Simulation summary

- OH-terminated amorphous SiO2 (4.1 OH nm⁻²), reaction [CH3O3S]* + Hf(NMe2)4 → NMe2* + [CH3O3S]Hf(NMe2)3 (Hf(NMe2)4 = tetrakis(dimethylamido)hafnium) at a full inhibitor layer of methanesulfonic acid (bound by MeSO3H + OH* → CH3SO3* + H2O; 3.4 per nm²), less one molecule per cell,, A = 1.45 nm², P = 10 Pa: transition-state theory on optB88-vdW//r2SCAN+rVV10 (remark: not checked against measurements; a higher saddle may lie on the way; an unconfirmed saddle; one patch of a glass that a learned potential made; the slab has a lower form; with estimated vibrations) log10 of the rate constant of the reaction from the adsorbed state in s⁻¹ (250 °C) 11.5